Computed values

r2SCAN+rVV10 gives a surface Cu atom (bonded to 9 Cu, and to I of the adsorbate; level with the adsorbate-free surface's top heavy atom; one of 3 alike) beside adsorbed atomic I on clean Cu(111) surface (coverage = 1.14/nm2) a Cu-Cu bond length (min) of 2.49 angstrom, a longest Cu-Cu bond distance of 2.59 angstrom and a r(Cu_surf–I_ads) of 2.65 angstrom.